[r2SCAN+U+rVV10 shifted to the HSE06 gap] CrO(PO4) [#85]: photon energy hν at the 1 per micron onset of direct absorption = 3.40 eV, calculated absorption onset relative to the band gap = 0.03 eV, photon energy hν at the 10 per micron onset of direct absorption = 3.79 eV, α_dir(589 nm) = 0.00 per μm, theoretical maximum power conversion efficiency of a 0.5 μm thick solar cell from direct absorption = 1.6 %
[r2SCAN+rVV10 shifted to the HSE06 gap] C5H17N2NaO11P2 [#2]: photon energy hν at the 1 per micron onset of direct absorption = 5.73 eV, calculated absorption onset relative to the band gap = 0.06 eV, photon energy hν at the 10 per micron onset of direct absorption = 5.93 eV, α_dir(589 nm) = 0.00 per μm, theoretical maximum power conversion efficiency of a 0.5 μm thick solar cell from direct absorption = 0.0 %
[r2SCAN shifted to the HSE06 gap] BaAu2(SO4)4 [C2/m]: photon energy hν at the 1 per micron onset of direct absorption = 3.84 eV, calculated absorption onset relative to the band gap = 0.27 eV, photon energy hν at the 10 per micron onset of direct absorption = 4.11 eV, α_dir(589 nm) = 0.00 per μm, theoretical maximum power conversion efficiency of a 0.5 μm thick solar cell from direct absorption = 0.2 %
[r2SCAN+rVV10 shifted to the HSE06 gap] K4AuHCl2 [#10]: photon energy hν at the 1 per micron onset of direct absorption = 3.67 eV, calculated absorption onset relative to the band gap = 0.14 eV, photon energy hν at the 10 per micron onset of direct absorption = 4.12 eV, α_dir(589 nm) = 0.00 per μm, theoretical maximum power conversion efficiency of a 0.5 μm thick solar cell from direct absorption = 0.7 %